DFT results

With r²SCAN, we obtain for Hf-doped InAs (F-43m, 5.6×10²⁰ cm⁻³, 3.12% of In sites substituted) (periodic array of neutral dopants, at the undoped r2SCAN+rVV10 lattice, site symmetry -43m) (remark: not checked against measurements) a mean nearest-neighbor distance of Hf of 2.582 Å, a displacement of Hf from the lattice site of 0.00 Å, a magnetic moment per dopant of 0.29 μB and a mean nearest-neighbor distance of the replaced atom in the undoped host of 2.634 Å.